1. Y3Si6N11 [P4bm]: r2SCAN wavenumber of the most intense infrared band 901 cm^-1, intensity of the strongest IR band 4216 km/mol, IR intensity summed over all modes 25720 km/mol, highest infrared-active longitudinal optical mode frequency 1214 cm^-1
2. SrCl2·2H2O [C2/c]: r2SCAN+rVV10 and r2SCAN wavenumber of the most intense infrared band 3565 cm^-1, intensity of the strongest IR band 1660 km/mol, IR intensity summed over all modes 6788 km/mol, highest infrared-active longitudinal optical mode frequency 3602 cm^-1
3. C20H18F4N2NiO6 [P-1]: r2SCAN+rVV10 and HSE06 wavenumber of the most intense infrared band 3056 cm^-1, intensity of the strongest IR band 4310 km/mol, IR intensity summed over all modes 13933 km/mol, highest infrared-active longitudinal optical mode frequency 3237 cm^-1
4. MgHg2S3 [Cmc21]: r2SCAN+rVV10 and r2SCAN wavenumber of the most intense infrared band 217 cm^-1, intensity of the strongest IR band 348 km/mol, IR intensity summed over all modes 2161 km/mol, highest infrared-active longitudinal optical mode frequency 379 cm^-1
5. Mg3ZnO4 [P4/mmm]: r2SCAN wavenumber of the most intense infrared band 345 cm^-1, intensity of the strongest IR band 2039 km/mol, IR intensity summed over all modes 4899 km/mol, highest infrared-active longitudinal optical mode frequency 694 cm^-1
6. InAlSeS2 [Cmc2_1]: r2SCAN+rVV10 and r2SCAN wavenumber of the most intense infrared band 472 cm^-1, intensity of the strongest IR band 572 km/mol, IR intensity summed over all modes 1985 km/mol, highest infrared-active longitudinal optical mode frequency 517 cm^-1
7. Gd2S3-type Y2O3 [Pnma]: r2SCAN wavenumber of the most intense infrared band 305 cm^-1, intensity of the strongest IR band 1340 km/mol, IR intensity summed over all modes 4452 km/mol, highest infrared-active longitudinal optical mode frequency 637 cm^-1
8. BaCaCdSb2 [Cmc21]: r2SCAN+rVV10 and r2SCAN wavenumber of the most intense infrared band 148 cm^-1, intensity of the strongest IR band 210 km/mol, IR intensity summed over all modes 1055 km/mol, highest infrared-active longitudinal optical mode frequency 219 cm^-1
9. Ag3PO4 [R3c]: r2SCAN wavenumber of the most intense infrared band 975 cm^-1, intensity of the strongest IR band 1857 km/mol, IR intensity summed over all modes 4051 km/mol, highest infrared-active longitudinal optical mode frequency 1030 cm^-1
10. MgHgTe2 [R3m]: r2SCAN+rVV10 and r2SCAN wavenumber of the most intense infrared band 248 cm^-1, intensity of the strongest IR band 326 km/mol, IR intensity summed over all modes 830 km/mol, highest infrared-active longitudinal optical mode frequency 271 cm^-1
11. AuInTe2 [I-42m]: r2SCAN+rVV10 and r2SCAN wavenumber of the most intense infrared band 145 cm^-1, intensity of the strongest IR band 191 km/mol, IR intensity summed over all modes 307 km/mol, highest infrared-active longitudinal optical mode frequency 195 cm^-1
12. Sr3Al2N4 [Pnna]: r2SCAN wavenumber of the most intense infrared band 545 cm^-1, intensity of the strongest IR band 1769 km/mol, IR intensity summed over all modes 8382 km/mol, highest infrared-active longitudinal optical mode frequency 758 cm^-1
13. GaF3 [Cmcm]: r2SCAN wavenumber of the most intense infrared band 557 cm^-1, intensity of the strongest IR band 193 km/mol, IR intensity summed over all modes 1058 km/mol, highest infrared-active longitudinal optical mode frequency 661 cm^-1
14. chalcopyrite ZnSiP2: r2SCAN wavenumber of the most intense infrared band 487 cm^-1, intensity of the strongest IR band 638 km/mol, IR intensity summed over all modes 1317 km/mol, highest infrared-active longitudinal optical mode frequency 511 cm^-1
15. NiTi3Sn2(PO4)6 [R3]: r2SCAN+U and HSE06 wavenumber of the most intense infrared band 982 cm^-1, intensity of the strongest IR band 6420 km/mol, IR intensity summed over all modes 48501 km/mol, highest infrared-active longitudinal optical mode frequency 1258 cm^-1
16. Mg2MnN2 [C2/m]: r2SCAN and HSE06 wavenumber of the most intense infrared band 518 cm^-1, intensity of the strongest IR band 2022 km/mol, IR intensity summed over all modes 5640 km/mol, highest infrared-active longitudinal optical mode frequency 720 cm^-1
17. PbTi2O6 [C2/m]: r2SCAN wavenumber of the most intense infrared band 525 cm^-1, intensity of the strongest IR band 3502 km/mol, IR intensity summed over all modes 15964 km/mol, highest infrared-active longitudinal optical mode frequency 809 cm^-1
18. Rb3Er(PO4)2 [P-3m1]: r2SCAN wavenumber of the most intense infrared band 970 cm^-1, intensity of the strongest IR band 5019 km/mol, IR intensity summed over all modes 9188 km/mol, highest infrared-active longitudinal optical mode frequency 1165 cm^-1
19. hexagonal ZnIn2S4 [P6_3mc]: r2SCAN+rVV10 and r2SCAN wavenumber of the most intense infrared band 234 cm^-1, intensity of the strongest IR band 633 km/mol, IR intensity summed over all modes 2324 km/mol, highest infrared-active longitudinal optical mode frequency 384 cm^-1
20. Ca3(BH4)3(BO3) [Cmc21]: r2SCAN wavenumber of the most intense infrared band 1277 cm^-1, intensity of the strongest IR band 1054 km/mol, IR intensity summed over all modes 9798 km/mol, highest infrared-active longitudinal optical mode frequency 2496 cm^-1
21. SrCa3Sn4O12 [Pm]: r2SCAN wavenumber of the most intense infrared band 295 cm^-1, intensity of the strongest IR band 2132 km/mol, IR intensity summed over all modes 14816 km/mol, highest infrared-active longitudinal optical mode frequency 734 cm^-1
22. Hg2Mo2O7 [P-1]: r2SCAN wavenumber of the most intense infrared band 534 cm^-1, intensity of the strongest IR band 5208 km/mol, IR intensity summed over all modes 14297 km/mol, highest infrared-active longitudinal optical mode frequency 972 cm^-1
23. CuHg2AlTe4 [Pmn2_1]: r2SCAN+rVV10 and r2SCAN wavenumber of the most intense infrared band 301 cm^-1, intensity of the strongest IR band 237 km/mol, IR intensity summed over all modes 1308 km/mol, highest infrared-active longitudinal optical mode frequency 316 cm^-1
24. Pb2HgO2Cl2 [C2/m]: r2SCAN+rVV10 and r2SCAN wavenumber of the most intense infrared band 284 cm^-1, intensity of the strongest IR band 737 km/mol, IR intensity summed over all modes 3112 km/mol, highest infrared-active longitudinal optical mode frequency 604 cm^-1
25. Tl2SiSe3 [P-1]: r2SCAN+rVV10 and r2SCAN wavenumber of the most intense infrared band 388 cm^-1, intensity of the strongest IR band 550 km/mol, IR intensity summed over all modes 1394 km/mol, highest infrared-active longitudinal optical mode frequency 468 cm^-1
26. Cu2CdO4 [I4_1/amd]: r2SCAN wavenumber of the most intense infrared band 600 cm^-1, intensity of the strongest IR band 2230 km/mol, IR intensity summed over all modes 3095 km/mol, highest infrared-active longitudinal optical mode frequency 698 cm^-1
27. InGaS3 [Cmc21]: r2SCAN+rVV10 and r2SCAN wavenumber of the most intense infrared band 256 cm^-1, intensity of the strongest IR band 373 km/mol, IR intensity summed over all modes 1760 km/mol, highest infrared-active longitudinal optical mode frequency 419 cm^-1
28. Ag2CuTaTe4 [P-42m]: r2SCAN+rVV10 and r2SCAN wavenumber of the most intense infrared band 210 cm^-1, intensity of the strongest IR band 50.2 km/mol, IR intensity summed over all modes 125 km/mol, highest infrared-active longitudinal optical mode frequency 212 cm^-1
29. RbHoO2 [R-3m]: r2SCAN wavenumber of the most intense infrared band 237 cm^-1, intensity of the strongest IR band 1891 km/mol, IR intensity summed over all modes 2502 km/mol, highest infrared-active longitudinal optical mode frequency 504 cm^-1
30. post-perovskite Fe2O3 [Cmcm]: r2SCAN+U and HSE06 wavenumber of the most intense infrared band 279 cm^-1, intensity of the strongest IR band 2351 km/mol, IR intensity summed over all modes 5783 km/mol, highest infrared-active longitudinal optical mode frequency 663 cm^-1
31. Cr4V2O9 [P-3c1]: r2SCAN+U and HSE06 wavenumber of the most intense infrared band 504 cm^-1, intensity of the strongest IR band 5401 km/mol, IR intensity summed over all modes 13806 km/mol, highest infrared-active longitudinal optical mode frequency 740 cm^-1
32. Ba2HfO4 [I4/mmm]: r2SCAN wavenumber of the most intense infrared band 291 cm^-1, intensity of the strongest IR band 1708 km/mol, IR intensity summed over all modes 6783 km/mol, highest infrared-active longitudinal optical mode frequency 640 cm^-1